| crystal | system | method | remark | stable charge state across the 4H-SiC band gap [e] |
|---|---|---|---|---|
| carbon at an interstitial site near the interface of nitrided SiO2 with the polar basal faces of 4H-SiC | 0.6 Å into the amorphous SiO2 from interface 2, the C face, (000-1), of 4H-SiC against nitrided SiO2, bonded to 1 C + 1 O at charge +2, bonded to 1 C + 1 O + 1 Si at charge -2 | r2SCAN | one site in one model; shallow levels aren't counted; includes a wider rearrangement of the stack | 0.00 |
| a C dangling bond (backed by three Si) with P in place of the C near the interface of Al2O3 on 4H-SiC(0001) | 1.1 Å into the 4H-SiC from interface 2, the C face, (000-1), of 4H-SiC against Al2O3 | HSE06 | one site in one model; shallow levels aren't counted | 0.00 |